Compound  Case  Functional  Remark  Result
amorphous solid Ta30Si45C25  structure obtained by quenching the liquid  PBEsol  some light atoms bonded to each other; not fully relaxed; a learned potential made the glass  minimum C–C interatomic distance 1.34 Å; minimum C–Ta interatomic distance 1.99 Å; minimum C–Si interatomic distance 1.80 Å; minimum Ta–Ta interatomic distance 2.77 Å; minimum Ta–Si interatomic distance 2.47 Å; minimum Si–Si interatomic distance 2.28 Å
amorphous solid Ta36Al54C10  structure obtained by quenching the liquid  PBEsol  a learned potential made the glass  minimum C–C interatomic distance 2.68 Å; minimum C–Ta interatomic distance 2.03 Å; minimum C–Al interatomic distance 1.96 Å; minimum Ta–Ta interatomic distance 2.59 Å; minimum Ta–Al interatomic distance 2.54 Å; minimum Al–Al interatomic distance 2.42 Å
amorphous Ti30Si45C25  melt-quenched  PBEsol  some light atoms bonded to each other; not fully relaxed; a learned potential made the glass  minimum C–C interatomic distance 1.36 Å; minimum C–Ti interatomic distance 1.98 Å; minimum C–Si interatomic distance 1.82 Å; minimum Ti–Ti interatomic distance 2.69 Å; minimum Ti–Si interatomic distance 2.43 Å; minimum Si–Si interatomic distance 2.30 Å